At the HSE06 ΔSCF on r²SCAN+rVV10 geometries level, an N atom (bonded to 2 C and Hf; accepting an H bond from O; one of 4 alike) of intact adsorbed Hf(NEt2)4 on OH-terminated amorphous Al2O3 (7.2 OH nm⁻²) (adsorbed at a surface density of 0.45 × 10¹⁴ per cm²) (remark: not checked against measurements; one small patch, and a learned potential made the glass; the surface is metastable, as it has a lower form; at best metastable, as a reacted form is lower) shows a core-level N 1s binding-energy shift (relative to N bonded to 2 C and Hf in gaseous Hf(NEt2)4) of -0.83 eV. At the HSE06 ΔSCF on r²SCAN+rVV10 geometries level, an N atom (in C12H29N3Ta; bonded to 2 C and Ta; one of 2 alike) of the adsorbed product of the step O-H* + Ta(NtBu)(NEt2)3 → O-Ta(NtBu)(NEt2)2* + HNEt2 on amorphous HfO2 with 6.7 OH per nm² (coverage 0.84 per nm²) (remark: not checked against measurements; one small patch, and a learned potential made the glass; the product may have lower forms) shows a core-level N 1s binding-energy shift (relative to N bonded to 2 C and Ta in gaseous Ta(NtBu)(NEt2)3) of -1.02 eV. At the r²SCAN ΔSCF on HSE06 geometries level, an N atom (bonded to 3 Ga at 1.85 to 1.86 Å; 0.0 Å from the defect's centre; 1.1 Å into the GaN from the interface at the N face (000-1) of GaN) at an N dangling bond (backed by three Ga) (charge -1; 1.1 Å into the GaN from the interface at the N face (000-1) of GaN) in a stack of GaN(0001)–HfO2 interface structure (remark: atoms' shifts narrowly missed their lab check; one small model of the interface) shows a core-level N 1s binding-energy shift (relative to the mean line inside the GaN without the defect) of -1.72 eV. At the r²SCAN ΔSCF on HSE06 geometries level, an N atom (bonded to 3 Ga at 1.93 to 1.98 Å and 1 Ge at 1.99 Å; bonded to the added Ge; 1.4 Å into the GaN from the interface at the Ga face (0001) of GaN) at a Ga dangling bond (backed by three N) with Ge in place of the Ga (charge 0; 0.4 Å into the GaN from the interface at the Ga face (0001) of GaN) in a stack of SiO2 on the polar faces of GaN (remark: atoms' shifts narrowly missed their lab check; one small model of the interface) shows a core-level N 1s binding-energy shift (relative to the mean line inside the GaN without the defect) of -0.43 eV. According to r²SCAN ΔSCF on r²SCAN+rVV10 geometries, an N atom (bonded to N, and to 2 Ta of the surface) of intact adsorbed N2 on distorted, bare (100) slab of cubic TaN (adsorbed at a surface density of 0.65 × 10¹⁴ per cm²) (remark: not checked against measurements; the thin slab distorts; the surface is metastable, as it has a lower form; the slab is probably too thin, so it may be 0.4 eV off) has a core-level N 1s binding-energy shift (relative to N bonded to N in gaseous N2, after adding the adsorbate-free surface's work function) of -7.81 eV, an initial-state part of the N 1s shift (relative to N bonded to N in gaseous N2, after adding the adsorbate-free surface's work function) of -1.08 eV and a final-state (screening) part of the N 1s shift (relative to N bonded to N in gaseous N2, after adding the adsorbate-free surface's work function) of -6.73 eV. According to HSE06 ΔSCF on r²SCAN+rVV10 geometries, an N atom (in C12H31GaN3; bonded to H, 2 C and Ga; donating an H bond to O) of reacted Ga(NEt2)3 (turned into C12H31GaN3 (with H from the slab, on O)) on α-cristobalite SiO2(101) with 4.9 single silanols per nm² (coverage 0.61 per nm²) (remark: not checked against measurements; other products may be lower) has a core-level N 1s binding-energy shift (relative to N bonded to 2 C and Ga in gaseous Ga(NEt2)3) of 2.78 eV. At the HSE06 ΔSCF on r²SCAN+rVV10 geometries level, an N atom (in C4H12N2Sn; bonded to 2 C and Sn) of the adsorbed product of the step O-H* + O-Sn(NMe2)3* → (O)2Sn(NMe2)2* + HNMe2 (earlier: Sn(NMe2)4 binds at O-H and loses NMe2 as HNMe2) on hydroxylated rutile SnO2(110), with 4.7 terminal OH and 4.7 bridging OH per nm² (coverage 0.78 per nm²) (remark: not checked against measurements; the product may have lower forms) shows a core-level N 1s binding-energy shift (relative to N bonded to 2 C and Sn in gaseous Sn(NMe2)4) of 0.31 eV. According to r²SCAN ΔSCF on r²SCAN+rVV10 geometries, an N atom (in H3N2; bonded to 2 H and N, and to Cu of the surface) of the adsorbed product of the step N2H4 → NHNH2* + H* (N2H4 dissociates at a bond to H) on pristine Cu(100) (adsorbed at a surface density of 0.99 × 10¹⁴ per cm²) (remark: not checked against measurements; the product may have lower forms) has a core-level N 1s binding-energy shift (relative to N bonded to 2 H and N in gaseous N2H4, after adding the adsorbate-free surface's work function) of -1.01 eV, an initial-state part of the N 1s shift (relative to N bonded to 2 H and N in gaseous N2H4, after adding the adsorbate-free surface's work function) of 2.47 eV and a final-state (screening) part of the N 1s shift (relative to N bonded to 2 H and N in gaseous N2H4, after adding the adsorbate-free surface's work function) of -3.48 eV.